Computed values

According to HSE06 hybrid DFT, magnesium zinc nitride (MgZn₂N₂) (No. 164) ((0001)-plane biaxial strain: -1%) has a computed lowest direct band-gap energy E_dir of 1.443 eV.